DFT results

Q: What does harmonic transition-state theory on r²SCAN+rVV10//rev-vdW-DF2 give for the surface step Ru(p-cymene)(1,3-chd)* → Ru(cyclo[C(CH(CH3)2)CHCHC(CH2)CHCH])(1,3-chd)* + H* on CO-precovered Ru(0001) (5.7 CO nm⁻²) (1.59 nm² cell, chd: 1,3-cyclohexadiene, cymene: p-cymene) (remark: the same calculation in rev-vdW-DF2 missed its lab check on clean surfaces' barriers; any barrier to entering the layer is left out; may be too fast, as any rise to the separated fragments isn't counted)?
A: The log10 γ (reaction probability per gas-phase collision with the surface, no blocking by the layer, 300 °C) is 0.0.